Calculated properties

Within r²SCAN+rVV10 with HSE06 band edges, Ge_P in AgP₁₅ (#2) (Wyck. 2i, x/a = 0.37, y/b = 0.55, z/c = 0.63) is found to have an acceptor ionization energy (0/-) of 0.68 eV and a charge-state transition level (0/-) under the CBM of 0.97 eV. Within r²SCAN with HSE06 band edges, V_Zn in ZnLaPO (#129) (under the most favorable growth conditions for the defect) (remark: further charges may be stable) is found to have a formation energy with the Fermi level at midgap of 0.70 eV. The Sn_Si–Fᵢ center in diamond cubic Si was studied in DFT-HSE06 (remark: shallow levels aren't counted), where its most positive stable net charge equals 1 e and its lowest stable net charge equals -1 e. Si on Al's site in InAl3P4 (P-43m) was studied in r²SCAN with HSE06 band edges, where its charge-state transition level (+/0) referenced to the VBM equals 2.33 eV and its donor ionization energy (+/0) equals 0.08 eV. Within DFT-r2SCAN, the (01-12) surface of Sr9Sn3O2 (P-3m1) (ending in half a plane of Sr over Sr3Sn3O2) is found to have a surface formation energy of 0.56 J m⁻². Within DFT-r2SCAN, the (001) surface of Ba3Al2Ge2 (Immm) (ending in Ba over Ge) is found to have an average surface stress (f_xx + f_yy)/2 (positive in tension) of 0.9 N/m. The Al_Ga–V_N center in wurtzite GaN (#186) was studied in DFT-HSE06, where its charge-state transition level (3+/+) referenced to the VBM equals 0.53 eV, its charge-state transition level (3+/+) under the CBM equals 2.67 eV, its charge-state transition level (+/0) referenced to the VBM equals 3.17 eV and its donor ionization energy (+/0) equals 0.02 eV. N vacancy in AlN (Fm-3m) (in the growth that favours it most) was studied in r²SCAN with HSE06 band edges, where its energy of formation for net charge -3 with the electron chemical potential at the VBM equals 19.93 eV. Within DFT-r2SCAN, the (100) surface of Ba2CaOsO6 (Fm-3m) (ending in half a plane of O over 2 Ba) is found to have a WF of 1.85 eV. Within DFT-r2SCAN, a random alloy of Mg0.625Ni0.375S (Fm-3m) is found to have a mean abs. μ_spin in Ni spheres of 1.42 μB. Within DFT-HSE06, a random substitutional alloy of YAl₀.₃₇₅Ti₀.₆₂₅O₃ (#62) is found to have a calculated VBM–CBM gap of 2.31 eV. Si on Al's site in Ba2CaAl2P4 (C2/m) (in the growth that favours it most) was studied in r²SCAN+rVV10 with HSE06 band edges, where its energy of formation for net charge +1 with the electron chemical potential at the VBM equals 0.03 eV, its energy of formation for net charge 0 with the electron chemical potential at the VBM equals 1.03 eV and its energy of formation for net charge -1 with the electron chemical potential at the VBM equals 2.84 eV. Within r²SCAN+rVV10, a (101̄2)-oriented Y₃As₂Te surface (#164) (top layer Y, then YAs₂Te) is found to have a surface formation energy of 0.83 J m⁻². Liᵢ in BeTe (#216) was studied in r²SCAN with HSE06 band edges, where its charge-state transition level (+/0) referenced to the VBM equals 2.62 eV and its donor ionization energy (+/0) equals 0.08 eV. The (101) surface of CuAlTe2 (I-42d) (ending in Te over Al, from the bulk band edges) was studied in DFT-HSE06, where its E_vac − E_CBM equals 3.14 eV. Within DFT-r2SCAN, a (100)-oriented Cu₅O₁₂P₂ surface (#2) (top layer O (out of 3 O), then O, half a plane of P, 2 O (out of 3 O) and O) is found to have an out-of-plane displacement of outer oxygen atoms (positive away from the slab centre) of 0.46 Å.